[RPBE against the same structure] NaNbO3 (Pm-3m), compare: structure: DFT-RPBE total energy minus that of the lower structure reported for this attempt = 25 meV/atom
[RPBE against the same structure] LiFe5O8 (F-43m), compare: structure: DFT-RPBE total energy minus that of the lower structure reported for this attempt = 95 meV/atom
[RPBE against the same structure] KTaO3 (Ima2), compare: structure: DFT-RPBE total energy minus that of the lower structure reported for this attempt = -4 meV/atom
[RPBE against the same structure] LuOCl (P4/nmm), compare: structure: DFT-RPBE total energy minus that of the lower structure reported for this attempt = 78 meV/atom